{"compound": "BeSe", "space_group": "P4/nmm", "method": "r2SCAN+D3(BJ)", "lowest zone-center optical phonon frequency (negative if imaginary) [cm-1]": 138.2}
{"compound": "monoclinic CsBr2", "space_group": "C2/m", "method": "DFT-HSE06", "lowest zone-center optical phonon frequency (negative if imaginary) [cm-1]": 16.21}
{"compound": "monoclinic Li3CrMo2O6", "space_group": "C2/m", "method": "DFT-PBEsol", "remark": "not the ground state", "lowest zone-center optical phonon frequency (negative if imaginary) [cm-1]": 171.9}
{"compound": "tetragonal ZrTa", "space_group": "P4/nmm", "method": "vdW-DF-cx", "lowest zone-center optical phonon frequency (negative if imaginary) [cm-1]": 102.0}